Calculated properties

Si(110), with one H on each top Si atom, etch step (*Si)(*SiH)SiF2 + H2O2(g) → (*SiH)SiF2(OH) + *Si(OH) (H2O2 breaking the Si-Si back bond; once the site has reacted with 1 HF), 1.25 nm² cell / rev-vdW-DF2//r2SCAN+rVV10 (remark: not checked against measurements) / ΔE_ads prior to reaction (< 0 when bound) -0.31 eV / E(product) − E(separated reactants) -5.53 eV
wurtzite Al0.67Sc0.33N(0001) thin-film capacitor with its top and bottom W(110) electrodes shorted together, 8 cation planes thick, ordered alloy with zigzag chains of the rarer cation, bcc W strained to fit the film, abrupt single-domain model, with 1 N added for each outermost cation at its top interface, polarized away from the top interface / TASK on r2SCAN+rVV10 geometries (remark: not checked against measurements; an electrode reconstructed) / E_⊥ in the film (normal to the film plane, negative if opposing P) -7.2 MV/cm
SiH2Cl2* → SiH2Cl* + Cl* on I-precovered, Si-terminated Mo3Si(110) (5.9 I/nm²), 1.35 nm² cell / harmonic transition-state theory on optB88-vdW//rev-vdW-DF2 (remark: the same calculation in rev-vdW-DF2 missed its lab check on clean surfaces' barriers; the saddle has no imaginary mode on a rigid slab; the layer rearranges into a higher form than its reference, and a lower one may exist; any barrier to entering the layer is left out; DFT didn't follow the whole path) / log10 of the probability of reaction per impinging gas molecule at 300 °C, provided the layer does not block it -18.8
α-gallium mononitride, F_N-Mn_Ga complex, in its lowest form at each charge / r2SCAN meta-GGA (remark: not checked against measurements) / relaxation volume (charge state -1, electron reservoir at the VBM) 8.2 Å³ / relaxation volume ΔV_rel of the -1 charge state, Fermi energy at the conduction band edge 2.5 Å³ / formation energy shift per percent of tensile biaxial (001) strain, q = -1, at E_F = E_V -30 meV/% / dE_f/dε for uniaxial stress ∥ [100] (ε > 0 in tension, q = -1, E_F = E_VBM, min. over orientations) -26 meV/% / maximum strain derivative of the defect formation energy over orientations, uniaxial tension along [100], charge state -1, Fermi level at the VBM 15 meV/%